[r²SCAN] Ca4GaSn (C2/c, #15): interband part of Im ε(ω) at a photon energy of 0.5 eV = 18, interband part of Im ε(ω) at a photon energy of 0.75 eV = 19, interband part of Im ε(ω) at a photon energy of 1 eV = 20, interband part of Im ε(ω) at a photon energy of 1.25 eV = 20, interband part of Im ε(ω) at a photon energy of 1.5 eV = 19, interband part of Im ε(ω) at a photon energy of 2 eV = 15
[r²SCAN] Sc4NiRu2 (R-3m): interband part of Im ε(ω) at a photon energy of 0.5 eV = 76, interband part of Im ε(ω) at a photon energy of 0.75 eV = 65, interband part of Im ε(ω) at a photon energy of 1 eV = 50, interband part of Im ε(ω) at a photon energy of 1.25 eV = 31, interband part of Im ε(ω) at a photon energy of 1.5 eV = 23, interband part of Im ε(ω) at a photon energy of 2 eV = 15
[r2SCAN+U] La3Cr4AmO12 (Pm, #6): a-axis electron effective mass = 7.8 m_0, electron effective mass along c = 13 m_0
[r²SCAN] Sc2Mo4Ni3C3 (C2/c): Mo–C nearest-neighbor distance = 2.03 Å, Sc–C nearest-neighbor distance = 2.36 Å, Mo–Ni nearest-neighbor distance = 2.61 Å
[r²SCAN] Rb3IO5 (Cmcm, #63): I–O nearest-neighbor distance = 1.83 Å, Rb–O nearest-neighbor distance = 2.76 Å
[r²SCAN] LaNi2Al3 (Cmcm, #63): Al 3p PDOS per atom integrated over occupied states = 2.3, DOS-weighted average of E − EF over occupied Al 3p states = -3.22 eV
[r2SCAN+rVV10] GaSn2Bi (P4/mmm, #123): real part of the dielectric function at 633 nm = -30, imaginary part of the dielectric function at 633 nm = 24
[r²SCAN] YPd3Pt2 (R-3m, #166): CIELAB lightness = 76, a* coordinate in CIELAB color space = 4, CIELAB b* (+ yellow, − blue) = 11, metric chroma C*ab = 11
[r²SCAN] NiPd2As4 (C2/m): abs. cross section per particle volume (small sphere in water, 400–700 nm) = 13 μm²/μm³, abs. cross section per particle volume (small sphere in water, 700–1350 nm) = 3.9 μm²/μm³
[r²SCAN] Nb2Se2S (P2_1/m, #11): Bader partial charge averaged over Nb sites = 1.41 e, Bader partial charge averaged over Se sites = -0.89 e, Bader partial charge averaged over S sites = -1.05 e
[r2SCAN+rVV10] Tl2GeAs2Te6 (P-3): volume = 32.3 A^3/atom
[r²SCAN] TlCeNbO5 (C2/c, #15): electron density-of-states effective mass = 49 m_0, electron effective density of states (Nc) at 300 K = 8.7e+21 cm^-3, energy of the next conduction band above the lowest one = 0.00 eV, effective mass of holes = 2.8 m_0, mh* (DOS) = 8.2 m_0, hole effective density of states (Nv) at 300 K = 5.9e+20 cm^-3
[r2SCAN+rVV10] Ag5TeSe2 (I4/mmm, #139): abs. cross section per particle volume (small sphere in water, 400–700 nm) = 13 μm²/μm³, abs. cross section per particle volume (small sphere in water, 700–1350 nm) = 7.0 μm²/μm³
[r2SCAN+rVV10] C4H2N2O4 (P2_12_12_1, #19): N 2p PDOS per atom integrated over occupied states = 3.8, VBM-referenced center of mass of the occupied N 2p partial DOS = -6.30 eV
[r2SCAN+rVV10] ordered La2BiTe0.5Se0.5 (P2/m, #10): C11 = 98.9 GPa, C12 = 30.8 GPa, C13 = 46.6 GPa, C22 = 101 GPa, C23 = 46.9 GPa, C33 = 85.0 GPa
[r2SCAN+U] Fr2MoF6 (I4/mmm, #139): mean Fr Bader volume = 40.1 Å³, mean Mo Bader volume = 10.2 Å³, mean F Bader volume = 16.7 Å³